Simulation summary

We ran r2SCAN meta-GGA on Ag₂AsOF₅ [Imm2, orthorhombic] and found that its shortest As–O distance is 1.69 Å, its shortest As–F distance is 1.77 Å and its shortest Ag–O distance is 2.19 Å. We ran r2SCAN+U on Ba3Cr2WO9 [P63/mmc] and found that its total magnetic moment per atom is 0.00 μ_B/atom. When Na₂B₂Se₇ [C2/c, monoclinic] is calculated with r2SCAN+SOC, the r2SCAN gap with SOC is 1.83 eV. We ran r2SCAN+U+rVV10 on Fr₂MnI₆ [Fm-3m, cubic] and found that its unscreened intraband plasma energy is 1.45 eV, its lowest volume plasmon energy Ep is 1.33 eV, its above-plasmon transparency window width is 0.00 eV, its solar absorptance of an opaque sample is 79 %, its T_lum (film thickness 10 nm) is 88 % and its interband ε2 averaged over 800–2500 nm is 7.1.